{"formula": "Cd3SSe2", "sg": "Cc", "case": "(010) surface, 6.4 Å film", "xc": "HSE", "valence band maximum below the vacuum level [eV]": 6.2}
{"formula": "orthorhombic ordered Mg0.4Zn0.6S0.8Se0.2(100) slab", "sg": "Imm2", "case": "t_film = 7.8 Å", "xc": "HISS", "valence band maximum below the vacuum level [eV]": 7.0}
{"formula": "orthorhombic RhAsS(010) slab", "sg": "Pca2_1", "case": "t_film = 11.5 Å", "xc": "HISS", "valence band maximum below the vacuum level [eV]": 5.6}
{"formula": "tetragonal MoGeO4(110) slab", "sg": "I4_1md", "case": "t_film = 4.5 Å", "xc": "DFT-LDA", "valence band maximum below the vacuum level [eV]": 7.1}
{"formula": "orthorhombic BaH2TeO2F4(100) slab", "sg": "Pmn2_1", "case": "t_film = 12.3 Å", "xc": "rMS-RPBEl", "valence band maximum below the vacuum level [eV]": 6.8}
{"formula": "monoclinic Ca2RhF8(001) slab", "sg": "C2/m", "case": "t_film = 4.2 Å", "xc": "vdW-DF2", "valence band maximum below the vacuum level [eV]": 8.2}
{"formula": "rhombohedral magnesium iodide (MgI2)", "sg": "R-3m", "case": "two-dimensional structure, 3L", "xc": "optB86b-vdW", "valence band maximum below the vacuum level [eV]": 6.5}
{"formula": "thortveitite-type scandium pyrogermanate(110) slab", "case": "t_film = 5.1 Å", "xc": "TM", "valence band maximum below the vacuum level [eV]": 7.1}